We ran rev-vdW-DF2 on the band of the rock of CH3 bonded to O (2 modes per cell) at the reacting site before the step OMe* + H* → MeOH (earlier: MeOH dissociates at a bond to H) on bare Rh(111) (1.0 nm² cell) (remark: such values missed their lab check in r2SCAN+rVV10) and found that its harmonic band position averaged over modes with intensities as weights is 1115 cm^-1.
We ran RPBE on rescaled r²SCAN geometries on cleavage through a sheet of Se on Si sites in the (111) plane of CoSi2 [Fm-3m] (fluorite-type structure, 2.05 Se per nm² or 1 per 4 primitive cells of the plane, neutral cell, cut between atomic planes 1.53 Å apart, with Si outermost on both sides) (remark: not checked against measurements) and found that its change in rigid work of separation per Se atom relative to the pure crystal is -2.00 eV, its ideal cleavage strength (rigid separation, estimated at the opening where the r2SCAN stress peaks) is 21.0 GPa and its relative shift of the maximum traction from the pure-crystal value, estimated at the opening of maximum traction in r2SCAN is -16.6 %.
When the 48 In atoms in amorphous indium-zinc oxide (2:1 In:Zn) (pristine structure from quench run 6) is calculated with r²SCAN with semicore states (remark: such values missed their lab check, which had only other elements; a learned potential made the glass), the average magnitude of the ¹¹⁵In quadrupole coupling constant C_Q over all In atoms is 200 MHz, the mean absolute value of C_Q (e²qQ/h) for ¹¹⁵In in the 18 InO5 polyhedra is 188 MHz and the mean absolute value of C_Q (e²qQ/h) for ¹¹⁵In in the 28 InO6 polyhedra is 208 MHz.
When an O atom (bonded to C, and to Ti of the surface; accepting an H bond from O) of intact adsorbed acetylacetone (enol) on TiO₂(001) (anatase, hydroxylated, terminal OH at 4.7 nm⁻²) (adsorbate coverage of 0.78 per nm²) is calculated with PBEsol ΔSCF on r²SCAN+rVV10 geometries (remark: the real surface's full reconstruction is left out), the O 1s binding energy (referenced to the vacuum level of the adsorbate-free surface, calibrated to one measured line) is 537.61 eV and the EB(O 1s) − EB(substrate O 1s) is 1.92 eV.
We ran r2SCAN on a tungsten monovacancy complexed with a chlorine dopant on a selenium site in 2H-tungsten(IV) selenide (2H polytype, at the measured lattice, charge 0, C1 but nearly Cs symmetry, atom: the defect's Cl, with 2 W as neighbours) (remark: the ground state's spin is unsure) and found that its ∠(W–Cl–W) is 82 degrees.
When a copper interstitial defect complexed with a calcium dopant on an aluminum site in alpha-aluminium oxide (charge -1, spin 1/2, about C3 symmetry, nucleus: Ca with 9 O at 2.04 to 2.80 Å, part of the defect, 2.7 Å from the atom with the most spin) is calculated with PBEsol on HSE06 geometries (remark: this charge is never the stable one; the isotropic part lacks core polarization), the isotropic ⁴³Ca hyperfine coupling a is -2.94 MHz and the anisotropic ⁴³Ca hyperfine constant b (A∥ = a + 2b) is -0.06 MHz.
We ran PBEsol on HSE06 geometries on a chromium interstitial defect complexed with substitutional gold in diamond cubic elemental silicon [Fd3̄m, cubic] (charge +1, spin 1, about C3v symmetry, nucleus: Si with 4 Si at 2.34 to 2.35 Å, 4.82 Å from the atom with the most spin, mean of 3 alike) (remark: may be spin-contaminated; the isotropic part lacks core polarization) and found that its isotropic hyperfine interaction with the ²⁹Si nucleus is -11.2 MHz and its ²⁹Si dipolar hyperfine coupling T (A∥ = a_iso + 2T) is -0.76 MHz.
When a single Pt adatom at a B step (with a triangular microfacet) of Ir(111) is calculated with r²SCAN+rVV10, the nearest-neighbour distance to Ir at the foot of the step is 2.58 Å, the qB at the foot of the step is -0.19 e and the magnitude of the Hirshfeld spin moment at the step's foot is 0.00 μB.
When the reaction Pd(hfac)* + Cl* + Hhfac(g) → Pd(hfac)2* + HCl(g) at a top Pd atom (originally bonded to 4 Cl) on (110) face of alpha-PdCl₂ (surface area of 1.55 nm² per cell) is calculated with r²SCAN+rVV10 (remark: not checked against measurements; a state may be metastable), the energy of reaction for ligand uptake is 0.63 eV.
We ran r²SCAN on HSE06 geometries on substitutional sulfur complexed with substitutional sulfur in cubic diamond (carbon) (charge -1, spin 1/2, about Cs symmetry, nucleus: C with 3 C at 1.50 to 1.52 Å and 1 S at 1.78 Å, 1.78 Å from the atom with the most spin, mean of 2 alike) (remark: in a test radical the isotropic part was over 25% off the all-electron value) and found that its ¹³C isotropic hyperfine parameter a_iso is 25.1 MHz and its dipolar ¹³C hyperfine coupling constant T (A∥ = a_iso + 2T) is 3.71 MHz.
We ran r2SCAN on a gallium monovacancy complexed with a tin dopant on a gallium site in indium gallium zinc oxide [P2/m, monoclinic] (cation-ordered cell, M = 1 μB at charge -1, M = 0 μB at charge -2) (remark: one charge is never the lowest (negative U); from an extrapolated curve; such barriers missed their lab check, and real ones can be far lower) and found that its classical hole capture barrier at charge -2 from the configuration coordinate diagram is 0.07 eV.
When Ni interstitial in hydrogenated amorphous silicon (a-Si:H, 10 at.% H) (charge state -1, EF at midgap, averaged over the lowest-energy site of each cell) is calculated with PBEsol on r²SCAN geometries (remark: not checked against measurements; a learned potential made the glass; charge or spin leaves the guest in some cells; the glass settled further in some cells), the solution energy with bulk nickel as the reference state is -0.26 eV and the solution energy relative to a free Ni atom is -5.72 eV.